MgCd2Sn2Se5 (space group R3m, No. 160) | DFT (PBEsol) | DOS within ~0.2 eV of E_F: 0.057 states/eV per atom
Ir3Rh2 (space group I4/mmm, No. 139), (110) slab, 7.6 Å thick layer | OFR2 | DOS within ~0.2 eV of E_F: 1.642 states/eV per atom